- MgZnGeSe4 (I-4): GGA-PBEsol volume 24 Å³/atom
- SrBePH (P3m1), at the lattice parameters of CaBePH: HSE theoretical smallest direct gap 3.159 eV